First-principles data

Mn2AlGa (space group No. 123) by r²SCAN → density of states within about 0.4 eV of the Fermi level 0.473 states/eV per atom, spin polarisation near the Fermi level -32.75 %, largest spin moment on one atom 2.958 μB, orbital moment of the most magnetic element 0.011 μB
TiNbCu4Al2 (space group No. 123), superlattice with a 1 + 1 repeat by r²SCAN → density of states within about 0.4 eV of the Fermi level 0.469 states/eV per atom, spin polarisation near the Fermi level 10.03 %, largest spin moment on one atom 0.694 μB